SiC in P63mc, recoiling Si atom, 4H polytype, on one of the polytype's inequivalent sites, bonded to 4 C, 192-atom cell at 0 K, kicked along [1 -0.61 -0.39 0.7], 33° from pointing at a bonded neighbour, on a line that passes 0.7 Å from the Si atom 3.0 Å ahead, one trajectory after a recoil of 81 eV by r²SCAN molecular dynamics → recoil atom displacement after 3.35 fs 0.77 Å, recoil atom displacement after 4.82 fs 1.09 Å, recoil atom displacement after 7.48 fs 1.61 Å, recoil atom displacement after 11.1 fs 2.17 Å, recoil atom displacement after 16.73 fs 2.67 Å, recoil atom displacement after 24.83 fs 2.98 Å
boron nitride in #216, B PKA, bonded to 4 N, 184-atom cell at 0 K, kicked about 3° off [111], 3° from pointing at a bonded neighbour, on a line that passes 0.1 Å from the N atom 1.6 Å ahead, one trajectory after a recoil of 39.1 eV by r²SCAN molecular dynamics → recoil atom displacement after 23.12 fs 0.52 Å, recoil atom displacement after 35.03 fs 0.71 Å, recoil atom displacement after 51.66 fs 0.05 Å, recoil atom displacement after 78.57 fs 0.29 Å, recoil atom displacement after 114.45 fs 0.04 Å
gallium nitride in #186, N PKA, wurtzite structure, bonded to 4 Ga, 192-atom cell at 0 K, kicked along [-0.37 1 -0.63 0.32], 20° from pointing at a bonded neighbour, on a line that passes 0.7 Å from the Ga atom 1.8 Å ahead, one trajectory after a recoil of 29.7 eV by r²SCAN molecular dynamics → recoil atom displacement after 26.46 fs 2.70 Å, recoil atom displacement after 38.42 fs 3.16 Å, recoil atom displacement after 58.59 fs 2.94 Å, recoil atom displacement after 88.31 fs 2.47 Å, recoil atom displacement after 132.05 fs 3.28 Å, recoil atom displacement after 195.97 fs 3.37 Å
IGZO, O PKA, layered, Ga/Zn-ordered structure, axes b < a < c, bonded to 2 Ga and 2 Zn, 182-atom cell at 0 K, kicked along [0.39 -1 -0.17], 62° from pointing at a bonded neighbour, on a line that passes 0.5 Å from the O atom 4.2 Å ahead, one trajectory after a recoil of 14.3 eV by r²SCAN molecular dynamics (remark: may be off, as a trajectory didn't conserve energy well) → recoil atom displacement after 2.57 fs 0.34 Å, recoil atom displacement after 4.29 fs 0.55 Å, recoil atom displacement after 6.03 fs 0.77 Å, recoil atom displacement after 8.74 fs 1.08 Å, recoil atom displacement after 12.58 fs 1.50 Å, recoil atom displacement after 19.1 fs 2.08 Å
indium phosphide in #216, In PKA, bonded to 4 P, 144-atom cell at 0 K, kicked along [-1 -0.72 0.65], 11° from pointing at a bonded neighbour, on a line that passes 0.5 Å from the P atom 2.5 Å ahead, one trajectory after a recoil of 17.2 eV by r²SCAN molecular dynamics → recoil atom displacement after 834.49 fs 1.05 Å
WS2, recoiling W atom, 2H polytype, bonded to 6 S, 150-atom cell at 0 K, at r2SCAN+rVV10's lattice, kicked about 3° off [10-10], 65° from pointing at a bonded neighbour, on a line that passes 1.4 Å from the W atom 2.8 Å ahead, one trajectory after a recoil of 35.7 eV by r²SCAN molecular dynamics → recoil atom displacement after 8.59 fs 0.52 Å, recoil atom displacement after 12.48 fs 0.74 Å, recoil atom displacement after 18.64 fs 1.07 Å, recoil atom displacement after 27.71 fs 1.52 Å, recoil atom displacement after 43.44 fs 2.04 Å, recoil atom displacement after 62.55 fs 2.31 Å
AlAs in F-43m, recoiling As atom, bonded to 4 Al, 144-atom cell at 0 K, kicked about 3° off [-1-1-1], 3° from pointing at a bonded neighbour, on a line that passes 0.1 Å from the Al atom 2.5 Å ahead, one trajectory after a recoil of 11.9 eV by r²SCAN molecular dynamics → recoil atom displacement after 61.25 fs 1.27 Å, recoil atom displacement after 92.46 fs 1.12 Å, recoil atom displacement after 136.29 fs 0.71 Å, recoil atom displacement after 204.46 fs 0.11 Å, recoil atom displacement after 301.86 fs 0.40 Å, recoil atom displacement after 452.82 fs 0.53 Å
gallium phosphide in #216, P PKA, bonded to 4 Ga, 144-atom cell at 0 K, kicked along [-0.08 -1 -0.75], 33° from pointing at a bonded neighbour, on a line that passes 0.6 Å from the P atom 3.8 Å ahead, one trajectory after a recoil of 20.6 eV by r²SCAN molecular dynamics → recoil atom displacement after 435.67 fs 5.33 Å, recoil atom displacement after 654.67 fs 5.29 Å, recoil atom displacement after 977.89 fs 5.10 Å
AlN in P63mc, recoiling Al atom, wurtzite structure, bonded to 4 N, 192-atom cell at 0 K, kicked along [-0.52 1 -0.48 0.13], 41° from pointing at a bonded neighbour, on a line that passes 0.4 Å from the Al atom 3.1 Å ahead, one trajectory after a recoil of 61.6 eV by r²SCAN molecular dynamics → recoil atom displacement after 3.22 fs 0.67 Å, recoil atom displacement after 4.86 fs 0.99 Å, recoil atom displacement after 7.16 fs 1.41 Å, recoil atom displacement after 10.94 fs 2.01 Å, recoil atom displacement after 16.42 fs 2.60 Å, recoil atom displacement after 24.14 fs 3.02 Å
hafnium oxide, O PKA, monoclinic baddeleyite structure, axes a < b < c, β = 99°, bonded to 4 Hf, 192-atom cell at 0 K, kicked along [-0.2 -0.29 -1], 33° from pointing at a bonded neighbour, on a line that passes 0.9 Å from the O atom 2.5 Å ahead, one trajectory after a recoil of 42.8 eV by r²SCAN molecular dynamics → recoil atom displacement after 27.77 fs 3.35 Å, recoil atom displacement after 42.01 fs 3.72 Å, recoil atom displacement after 63.7 fs 3.98 Å, recoil atom displacement after 93.75 fs 4.00 Å, recoil atom displacement after 139.35 fs 2.59 Å, recoil atom displacement after 209.13 fs 2.82 Å